Simulation summary

Crystal & Symmetry & System & Method & Theoretical E$_g$ [eV] & measured \\
\hline
trigonal Zn$_2$Fe$_2$Ge & No. 164 & - & HSE06 & 0.00 & - \\
cubic Hf$_3$Sb & No. 223 & on the lattice of Ti3Sb & HSE06 & 0.00 & - \\
InGaAs2 & Cm & - & r2SCAN+D4 & 0.38 & Ga0.5In0.5As (alloy, F-43m): band gap = 0.72 eV (polycrystal, 300 K, direct, n = 5e16 to 2.5e18 cm-3, photoconductivity) \\
tetragonal Al$_2$TiW$_5$ & No. 115 & - & HSE06 & 0.00 & - \\
PbLa2TiO6 & R-3 & - & r2SCANh & 3.00 & - \\
orthorhombic ordered Mg$_{0.75}$Zn$_{0.25}$O & No. 47 & - & DD-r2SCANH & 6.36 & - \\
tetragonal ZnSr$_2$O$_2$ClBr & No. 107 & - & HSE06 & 3.22 & - \\
ZrTiMo2N2 & Pm & - & HISS & 0.00 & - \\